First-principles data

Q: What does PBEsol give for tetragonal Nb7Mn (space group I4/mmm, no. 139)?
A: The K0 is 192 GPa.

Q: What does PET-OMAD-S (machine-learned potential) give for AgZn4As3 (space group R-3m)?
A: The K0 is 66 GPa.

Q: What does PET-MAD-S 1.6 (machine-learned potential) give for tetragonal Al4GeSb2Se (space group I-42m, no. 121)?
A: The K0 is 55 GPa.

Q: What does PBEsol give for orthorhombic Pb2PdO3 (space group Immm, no. 71)?
A: The K0 is 107 GPa.